The Co_Hf⁰ defect in Hf-Co-Ni compound HfCoNi₄ (F4̄3m) (supercell size: 24 atoms) was studied in GGA-PBEsol, where its mean outward shift of the defect site's first shell of neighbours equals -0.059 Å and its largest shift of a host atom equals 0.162 Å.